Simulation summary

| crystal | symmetry | case | theory | remark | result |
|---|---|---|---|---|---|
| intermetallic PtAg5 | P-62m | - | PET-OMAD-S (machine-learned potential) | without LO-TO splitting | highest phonon wavenumber at q = 0 (without LO–TO splitting) 179 cm^-1 |
| ordered Hf0.25Zr0.75S2 | P2/m | - | LDA | - | calculated largest E_g near the Fermi energy 0.768 eV; calculated occupied-unoccupied gap 0.768 eV |
| zirconium titanium germanide Zr2TiGe2 | P4/mbm | - | PET-MAD-S 1.6 (machine-learned potential) | - | G_H 73.18 GPa; VRH Young's modulus 179.6 GPa; elastic constant C11 210.8 GPa; elastic constant C12 65.32 GPa; elastic constant C13 65.13 GPa; elastic constant C33 177.4 GPa |
| intermetallic Nb4W5 | I4/mmm | - | PET-OMat-S (machine-learned potential) | - | V/N 17.0 A^3/atom |
| Ag2 Bi1 K4 Sb1 | Amm2 | - | GGA-PBEsol | - | V/N 33.9 A^3/atom |
| ordered Sc0.5Ga0.5N (010) | Cm | film 8.4 angstroms in thickness | HSE06 | - | calculated minimum vertical band gap 2.692 eV |
| Al7 As1 P6 | Imm2 | neutral Al monovacancy (site 2 of 4), 28 atoms per supercell | GGA-PBEsol | doubtful: the moment doesn't fit the electron count, so bands are partly filled on this k-mesh | total spin magnetic moment of the cell 1.15 Bohr magnetons; largest atomic spin magnetic moment 0.221 Bohr magnetons |
| intermetallic SrRh2Ga2 (100) | P4/nmm | film 8.7 angstroms in thickness | HSE06 | - | WF 3.63 eV |
| intermetallic VRh6Ga | P4/mmm | Ir atom occupying a Rh lattice site (next to 8 Rh and 4 V), 1-in-24 replacement | GGA-PBEsol | - | substitution energy E_sub -0.16 eV |
| strontium iridium indium germanide Sr2Ir4InGe3 | P-4m2 | neutral Ge-on-Ir antisite (site 1 of 3), 30 atoms per supercell, pure elements as reference | SevenNet-l3i5 (machine-learned potential) | - | energy of formation 1.00 eV |
| Ag3Te | Pm-3m | Pb substituting for Ag, 1 in 24 | HSE03 | - | density of states within about 0.4 eV of the Fermi energy 0.184 states/eV per atom |
| C2 La2 O1 (010) | C2/c | film 6.4 angstroms in thickness | HSE12s | doubtful: it includes the strain energy of another functional's geometry | surface energy 0.84 J/m2 |
| tin platinum sulfide SnPt3S8 | P2/m | sheet, layer count 2 | HSE12s | - | calculated bandgap energy 2.17 eV |
| intermetallic SrScHfPt2 (100) | I-4m2 | film 9.1 angstroms in thickness | mBEEF | - | calculated bandgap energy 0.00 eV |
| Pd4AgO8 | C2/m | (110) surface, 5.2 Å film | AM05 | doubtful: it includes the strain energy of another functional's geometry | surface energy 0.97 J/m2 |
| intermetallic Ca4YIn5 (110) | P4/mmm | film 8.0 angstroms in thickness | r²SCAN | - | surface energy 0.77 J/m2 |